We ran r²SCAN on the N(O)–V(O) pair in zircon-type hafnium orthosilicate (charge +2, Cs symmetry, local vibrational mode: the only one, mainly a stretch of Si-N, in a phonon gap) and found that its share of the mode's kinetic energy (on the defect's N) is 0.67, its share of the mode's kinetic energy (on a Si 1.76 Å from the defect's N) is 0.22 and its angle of the motion from the c axis (for the defect's N) is 62 degrees.
We ran RPBE//rev-vdW-DF2 on SiH₃SiHSiH₃ at Ni-terminated Ni₂Si(100) (δ phase, b < a < c axis convention) precovered by 2.9 PF₃ per nm² (1.05 nm² cell) (remark: the same calculation in rev-vdW-DF2 missed its lab check on clean surfaces; the layer rearranges into a higher form than its reference, and a lower one may exist; an adsorbate has partly split; a bond is so stretched that an adsorbate may be little more than its pieces; an adsorbed state may be short-lived) and found that its change in adsorption energy from the clean surface (positive if weaker) is 1.40 eV.